According to r2SCAN+rVV10, the band of the bend of OH bonded to Hf (mixed with the torsion of OH bonded to Si; one mode per cell) at the reacting site after the step Hf-O-H* + HfCl4 → Hf-O-HfCl3* + HCl (earlier: HfCl4 binds at O-H and loses Cl as HCl, then H2O replaces the grafted group's Cl with OH, releasing HCl (three times)) on hydroxylated (101) face of α-cristobalite SiO2 with 4.9 OH nm⁻² present as single silanols (simulation cell of 1.6 nm²) (remark: such values missed their lab check in r2SCAN+rVV10; the product may have lower forms) has a harmonic wavenumber of 469 cm-1 and a harmonic wavenumber with D in place of H of 361 cm-1.

At the r2SCAN with half a core hole level, an O atom (neighbours In at 2.15 Å (which has 6 O), In at 2.18 Å (6 O), In at 2.22 Å (6 O), In at 2.28 Å (5 O)) in amorphous In-Ga-Zn oxide (In:Ga:Zn = 2:1:3) (defect-free, quenched sample 3, 1 eV broadening, energy scale calibrated to ZnO's measured peak) (remark: such values missed their lab check; a learned potential made the glass) shows an onset of the O K-edge absorption (where the cross-section reaches 0.25 Mb) of 531.45 eV, a centroid of the O K-edge absorption (over 528 to 548 eV) of 538.46 eV, a peak energy of the O K-edge absorption (1st of 5 peaks) of 533.0 eV, a peak energy of the O K-edge absorption (2nd of 5 peaks) of 535.1 eV, a peak energy of the O K-edge absorption (3rd of 5 peaks) of 537.8 eV and a peak energy of the O K-edge absorption (4th of 5 peaks) of 539.9 eV.

At the DFT (LDA) level, polar orthorhombic (Pca21) HfO2 with Tm on 6.25% of the cation sites and compensating vacancies on 1.56% of the O sites (stress-free, one quasi-random Hf30Tm2O63 cell, single domain, axis 1 the long one and 3 along the polarization as counted from fluorite) (remark: not checked against measurements) shows an elastic constant C11 of 410 GPa, an elastic constant C22 of 401 GPa, an elastic constant C33 of 394 GPa, an elastic constant C23 of 138 GPa, an elastic constant C13 of 135 GPa and an elastic constant C12 of 169 GPa.

According to ωB97X-D3(BJ), MoO2Cl2 + GeH4 → Mo(GeH3O)(OH)Cl2 (addition, gas phase) has a Hirshfeld charge on the Mo in the first reactant of 0.89 e, a H-Ge distance (reacting bond in the second reactant) of 1.53 Å and a H-Ge Mayer bond order (reacting bond in the second reactant) of 0.96.